Computed values

r²SCAN gives the (010) facet of SnPtO4 (tin platinum oxide) in Cmmm (13.2 Å film) a mean distance to the nearest neighbour of 2.009 Å, a distance between the film's outermost nuclei of 12.47 Å and a shortest distance between two atoms of 1.990 Å.
HSE gives the (110) surface of Au5Cu2 in C2/c (8.9 Å film) (remark: doubtful: it includes the strain energy of another functional's geometry) a surface energy of 0.98 J/m2.
HISS gives silver indium diselenide in R-3m a computed widest gap near the Fermi level of 0.713 eV and a computed gap between filled and empty levels of 0.713 eV. In experiments on AgInSe2 (I-42d), the band gap is 1.18 eV.
GGA-PBEsol predicts that the (10-10) facet of intermetallic Y4Zn3Al in R-3m (5.8 Å film) has a density of states within about 0.2 eV of the Fermi level of 0.947 states/eV per atom.
SevenNet-0 (machine-learned potential) gives Mo on the Zn site in zinc telluride in P6_422 (1 in 12) a substitution energy of 1.12 eV.
r²SCAN predicts that a (100) thin film of TiNiSi2 (titanium nickel silicide) (about 11 Å thick (on the ordered crystal's own axes), with Hf for the outermost Ti) has a work function of 4.28 eV.
r²SCAN gives the (10-10) facet of intermetallic Ta2Ni3Al in P6_3/mmc (12.6 Å film) a surface energy of 2.82 J/m2.
r²SCAN predicts that a neutral H interstitial in TiIrGe in Pnma (24-atom cell) has a largest shift of a host atom of 0.067 Å.
r²SCAN gives the (10-10) facet of intermetallic Sc3RhIn3Sn2 in P-62m (19.0 Å film) a surface energy of 0.79 J/m2.
HSE gives the (110) facet of intermetallic Mg2La3In in P4/mmm (13.8 Å film) (remark: doubtful: it includes the strain energy of another functional's geometry) a surface energy of 0.80 J/m2.
r²SCAN predicts that a neutral Au-site vacancy in intermetallic YAuGa6 in P4/mmm (32-atom cell, from the pure elements) has a formation energy of 0.80 eV.
OFR2 gives intermetallic Au2AgIn2Sn in P-4m2 a density of states within about 0.4 eV of the Fermi level of 0.357 states/eV per atom.
r2SCAN+SOC gives the (101) surface of Ti3Sb in I4/mcm (7.0 Å film) a work function of 3.60 eV.
BEEF-vdW gives Mn2VGeN in I4/mcm a density of states within about 0.4 eV of the Fermi level of 0.854 states/eV per atom, a spin polarisation near the Fermi level of -8.94 % and a largest spin moment on one atom of 1.978 μB.
DD-PBE0 predicts that Cu on the Ca site in Sr4CaO5 (strontium calcium oxide) in I4/m (1 in 4) has a computed gap between filled and empty levels of 4.436 eV, a net spin moment of the cell of 1 μB and a largest spin moment on one atom of 0.707 μB.
r²SCAN gives MoInO4 (molybdenum indium oxide) in Cmmm a lattice constant a of 6.650 Å, a lattice constant b of 6.785 Å, a lattice constant c of 3.201 Å, a density of 6.319 g/cm³, a mean distance to the nearest neighbour of 1.978 Å and a shortest distance between two atoms of 1.889 Å.
r2SCAN+SOC predicts that the (10-10) surface of BaPd2Ga in P63/mmc (7.6 Å film) (remark: doubtful: it includes the strain energy of another functional's geometry) has a surface energy of 1.09 J/m2.
HSE gives Mg substituting for Sb in BaAgSbSe3 in P21/m (1 in 4) a computed widest gap near the Fermi level of 1.580 eV and a computed gap between filled and empty levels of 0.000 eV.
HSE gives Al on the Ga site in BaRh2GaAs (barium rhodium gallium arsenide) in I4mm (1 in 5) a substitution energy of -0.07 eV.
LDA gives a neutral Cs-site vacancy (10-fold site) in Cs3CdBr5 (cesium cadmium bromide) in I4/mcm (36-atom cell) a net spin moment of the cell of 0.967 μB and a largest spin moment on one atom of 0.123 μB.
r²SCAN gives V3N2 (vanadium nitride) in R-3c a computed band gap of 0.00 eV.
GGA-PBEsol gives the (311) surface of Ni3Si in Pm-3m (7.3 Å film) a density of states within about 0.2 eV of the Fermi level of 0.935 states/eV per atom.
HSE predicts that Ca on the Sr site (16-fold site) in Sr2Pd5P2 (strontium palladium phosphide) in P4/mmm (1 in 8) has a substitution energy of -0.25 eV.
HSE gives RbK2TiCl6 (rubidium potassium titanium chloride) in R-3 a volume of 31.8 Å³/atom.
mBJ predicts that Ti substituting for Nb (site 1 of 2) in TaNbP2 in C2 (11.1% Ti) has a computed gap between filled and empty levels of 0.000 eV.
SCAN predicts that InAlSe3 (indium aluminum selenide) in Cmc2_1 (remark: doubtful: it includes the strain energy of another functional's geometry) has a formation energy of -0.80 eV/atom.
LDA gives Na substituting for Mo in α-MoB2 in P6/mmm (1 in 18) (remark: doubtful: it includes the strain energy of another functional's geometry) a substitution energy of 0.76 eV.
HISS predicts that gallium(II) sulfide in Pnnm has a computed band gap of 3.00 eV. Experiment gives GaS (β) a band gap of 2.5 eV (indirect).
PET-OMat-S (machine-learned potential) gives intermetallic Zr4Pd3PtIn8 in I4/mmm a formation energy of -0.43 eV/atom.
HSE predicts that Cs2Pt3Te4 in Fmmm has a computed smallest direct gap of 1.976 eV and a hole mass (harmonic mean over directions) of 0.715 m_e.
HSE gives neutral antisite As on the In sublattice (site 2 of 4) in In2PAs in Cm (32-atom cell) a mean outward shift of the defect site's first shell of neighbours of -0.016 Å and a largest shift of a host atom of 0.062 Å.
r2SCAN-L predicts that a (110) thin film of intermetallic Ni3InAl2 (about 8 Å thick (on the ordered crystal's own axes)) has a density of states within about 0.2 eV of the Fermi level of 0.485 states/eV per atom.